DFT results

## atomic Cl adsorbed on clean Co(0001), adsorbate surface density 1.19 × 10¹⁸ m⁻²
r2SCAN+rVV10 results
remark: this method missed its lab check
adsorption energy (negative if bound): -4.00 eV
energy of adsorption from half an isolated Cl2 molecule: -2.69 eV